Computed values

* zirconium carbide (Fm-3m, cubic), gold diffusing by the vacancy mechanism, on Zr's site, paired with a vacancy of Zr: optB86b-vdW on r2SCAN geometries (remark: not checked against measurements; an upper bound; a lower path may be missing; activation energies built on it missed their lab check) migration energy for three-dimensional diffusion 5.54 eV, highest transition-state energy among the impurity hops, referenced to the ground-state impurity–vacancy complex 4.72 eV
* TiAlN2 (I41/amd), Ir migration by the vacancy mechanism, an ordered alloy, on N's site, paired with a vacancy of N: r2SCAN (remark: not checked against measurements; activation energies built on it missed their lab check) migration energy for three-dimensional diffusion 3.82 eV, highest transition-state energy among the impurity hops, referenced to the ground-state impurity–vacancy complex 1.25 eV